Within PET-OMAD-S (machine-learned potential), CsCl-type ScRh is found to have a speed of sound (longitudinal, polycrystalline) of 5.207 km/s, a polycrystalline transverse sound velocity of 2.571 km/s and a ΘD (elastic) of 340.1 K. Measurements on it find a Debye temperature of 409 K (CsCl type, calorimetric, extrapolated to 0 K).
Within PET-OMAD-S (machine-learned potential), rock-salt ZrC (Fm-3m) (at 6 GPa) is found to have a speed of sound (longitudinal, polycrystalline) of 7.868 km/s, a polycrystalline transverse sound velocity of 4.620 km/s and a ΘD (elastic) of 659.0 K. As measured, ZrC (Fm-3m) at ambient pressure has a longitudinal speed of sound of 8.24 km/s (298 K). As measured, ZrC (NaCl type, Fm-3m) at ambient pressure has a Debye temperature of 690 K (from elastic constants).
wurtzite AlN (P63mc) (+1% biaxial strain in the (0001) plane) was studied in GGA-PBEsol, where its speed of sound (longitudinal, polycrystalline) equals 10.41 km/s, its polycrystalline transverse sound velocity equals 6.064 km/s and its ΘD (elastic) equals 911.0 K. As measured, unstrained AlN (P63mc) has a longitudinal speed of sound of 10.72 km/s (typical polycrystalline ceramic, density 3.23 g/cm3) and a transverse speed of sound of 6.27 km/s (typical polycrystalline ceramic, density 3.23 g/cm3). As measured, unstrained AlN (wurtzite, P63mc) has a Debye temperature of 1150 K.
Within GGA-PBE, Li2O (Fm-3m, #225) is found to have a speed of sound (longitudinal, polycrystalline) of 9.287 km/s, a polycrystalline transverse sound velocity of 5.850 km/s and a ΘD (elastic) of 948.6 K.
Cs2AgInCl6 double perovskite (Fm-3m) was studied in PET-OMAD-S (machine-learned potential), where its speed of sound (longitudinal, polycrystalline) equals 3.396 km/s, its polycrystalline transverse sound velocity equals 1.709 km/s and its ΘD (elastic) equals 187.9 K.
YCd (Pm-3m, #221) was studied in PET-OMAD-S (machine-learned potential), where its speed of sound (longitudinal, polycrystalline) equals 3.674 km/s, its polycrystalline transverse sound velocity equals 1.899 km/s and its ΘD (elastic) equals 216.2 K.
Y3PbS4 (Pm-3m, #221) was studied in GGA-PBEsol, where its speed of sound (longitudinal, polycrystalline) equals 5.010 km/s, its polycrystalline transverse sound velocity equals 2.729 km/s and its ΘD (elastic) equals 325.1 K.
Within GGA-PBEsol, ordered Sc0.5Al0.5N (R3m, #160) (under uniaxial strain of +0.5% in the [1-100] direction) is found to have a speed of sound (longitudinal, polycrystalline) of 8.469 km/s, a polycrystalline transverse sound velocity of 4.114 km/s and a ΘD (elastic) of 595.4 K.